Calculated properties

Na3Ag3ZnCl8 [R-3m]
functional: r²SCAN + SOC
spin splitting ΔEVB: 0.00 meV
valence-band spin-splitting coefficient α: 0.00 eV Å
spin splitting ΔCB: 0.00 meV
CB spin-splitting coefficient α: 0.00 eV Å

CaPbBr4 [C2/m]
functional: r²SCAN + SOC
spin splitting ΔEVB: 0.00 meV
valence-band spin-splitting coefficient α: 0.00 eV Å
spin splitting ΔCB: 0.00 meV
CB spin-splitting coefficient α: 0.00 eV Å

LaAgOTe [P4/nmm, tetragonal]
functional: r²SCAN + SOC
spin splitting ΔEVB: 0.00 meV
valence-band spin-splitting coefficient α: 0.00 eV Å
spin splitting ΔCB: 0.00 meV
CB spin-splitting coefficient α: 0.00 eV Å

CdSn2O2IBr [Cm, monoclinic]
functional: r²SCAN + SOC
spin splitting ΔEVB: 140 meV
spin splitting ΔCB: 3 meV
CB spin-splitting coefficient α: 0.06 eV Å

C2H5N3O4S2 [P212121, orthorhombic]
functional: r²SCAN + SOC
spin splitting ΔEVB: 0.00 meV
spin splitting ΔCB: 0.00 meV

Cs2SrV2O7 [C2/c, monoclinic]
functional: r²SCAN + SOC
spin splitting ΔEVB: 0.00 meV
valence-band spin-splitting coefficient α: 0.00 eV Å
spin splitting ΔCB: 0.00 meV
CB spin-splitting coefficient α: 0.00 eV Å

AuInTe2 [P-1, triclinic]
functional: r²SCAN + SOC
spin splitting ΔEVB: 0.00 meV
valence-band spin-splitting coefficient α: 0.00 eV Å
spin splitting ΔCB: 0.00 meV
CB spin-splitting coefficient α: 0.00 eV Å

PtS [P42/mmc]
functional: r²SCAN + SOC
spin splitting ΔEVB: 0.00 meV
valence-band spin-splitting coefficient α: 0.00 eV Å
spin splitting ΔCB: 0.00 meV
CB spin-splitting coefficient α: 0.00 eV Å

C5H11F4N2P [P-1, triclinic]
functional: r²SCAN + SOC
spin splitting ΔEVB: 0.00 meV
valence-band spin-splitting coefficient α: 0.00 eV Å
spin splitting ΔCB: 0.00 meV
CB spin-splitting coefficient α: 0.00 eV Å

Sr2CuSbS5 [Cmc21, orthorhombic]
functional: r²SCAN + SOC
spin splitting ΔEVB: 0.00 meV
spin splitting ΔCB: 20 meV

Li2O (lithium oxide) [P42/mnm, tetragonal]
functional: r²SCAN + SOC
spin splitting ΔEVB: 0.00 meV
valence-band spin-splitting coefficient α: 0.00 eV Å
spin splitting ΔCB: 0.00 meV
CB spin-splitting coefficient α: 0.00 eV Å

C6H8Cl2O4Pb2 [P21/c]
functional: r²SCAN + SOC
spin splitting ΔEVB: 0.00 meV
valence-band spin-splitting coefficient α: 0.00 eV Å
spin splitting ΔCB: 0.00 meV
CB spin-splitting coefficient α: 0.00 eV Å